At the r2SCAN meta-GGA level, an O atom (bonded to 1 In, 1 Ga and 2 Zn; 3.12 Å from the defect) at interstitial H (charge -1; as H on metal; nearest metals Zn at 1.6 Å, Zn at 1.8 Å, Ga at 2.8 Å, Ga at 3.0 Å and In at 3.1 Å) in amorphous InGaZnO4 quenched at 3 K/ps (remark: not checked against measurements; a learned potential made the glass; usually not the lowest form at this charge; without the cell's charged background, about 0.2 eV higher per unit of positive charge; with the core hole its sign may differ) shows an initial-state O 1s core-level binding energy shift relative to the O average in the defect-free film of 0.53 eV and an initial-state ΔBE(O 1s) vs. the same atom without the defect of 0.23 eV.